{"compound": "MoF5 adsorbed on the Mo(110) surface precovered with 14.3 × 10^14 Zn atoms/cm²", "system": "surface cell area 1.12 nm²", "method": "RPBE//rev-vdW-DF2", "remark": "the same calculation in rev-vdW-DF2 missed its lab check on clean surfaces; an adsorbed state may be short-lived; it may split as it lands", "adsorption energy relative to that on the clean surface (positive = destabilized) [eV]": 2.64}